CoBr2Cl (Cmcm) by LDA => directionally averaged hole effective mass (harmonic mean) 3.266 m₀
Na3OCl (Pm-3m) by GGA-PBEsol => directionally averaged hole effective mass (harmonic mean) 1.611 m₀